Calculated properties

cubic Pt in Fm-3m, freestanding 0.78 nm thick membrane with (100) surface orientation, made, 4 atomic layers, 300 K, current along [001]; GGA-PBEsol (remark: not checked against measurements); ballistic conductance per width (Fermi level shifted by -0.2 eV): 16.6 G₀/nm; ballistic conductance per width (Fermi level shifted by -0.1 eV): 16.1 G₀/nm; ballistic conductance per width (Fermi level shifted by +0.1 eV): 14.4 G₀/nm; ballistic conductance per width (Fermi level shifted by +0.2 eV): 11.9 G₀/nm
the gas-phase reaction SnEt2 → SnHEt + C2H4; transition-state theory on r2SCAN-D4//PBE0-D3(BJ) (remark: not checked against measurements; the saddle lies below the separated products); log10 of the high-pressure rate constant in s⁻¹ (200 °C): 5.3; log10 of the high-pressure rate constant in s⁻¹ (300 °C): 6.7; log10 of the high-pressure rate constant in s⁻¹ (400 °C): 7.7